DFT results

Formula & Symmetry & Method & net magnetic moment μ [μ_B/atom] \\
\hline
V$_2$H (vanadium hydride) & P3$_2$21 & r2SCAN meta-GGA & 0.00 \\
U$_2$WOs$_2$ intermetallic & Cmcm & r2SCAN meta-GGA & 0.00 \\
SrFe$_2$Ge$_2$ (strontium iron germanide) & Pmmn & r2SCAN meta-GGA & 0.00 \\
KCu$_3$S$_2$ (potassium copper sulfide) & P$\bar{3}$m1 & DFT (PBE) & 0.00 \\